First-principles data

transition-state theory on optB88-vdW//r2SCAN+rVV10 (no better than guessing on published processes) predicts that the initial uptake of MoF6 after the inhibitor acetic acid (100 Pa; a full layer wherever it stays) on bare W(110) versus amorphous Si3N4 with 4.3 NH2 and 4.3 NH per nm² (precursor at 10 Pa) (remark: r2SCAN+rVV10 missed its lab check on sticking probabilities; first steps on ideal surfaces, not a film's selectivity; one patch of a glass that a learned potential made; the limits are for a further step that takes 1 s or no time; the slab has a lower form; this approach missed its lab check on selectivity; uptake on W(110) may be too low) has a lower bound on log10(r_uptake on W(110) / r_uptake on Si3N4) at 250 °C of -17.9, a lower bound on log10(r_uptake on W(110) / r_uptake on Si3N4) at 400 °C of -13.7, an upper limit of the common logarithm of the uptake rate on W(110) divided by that on Si3N4, 250 °C of 8.2 and an upper limit of the common logarithm of the uptake rate on W(110) divided by that on Si3N4, 400 °C of 8.5.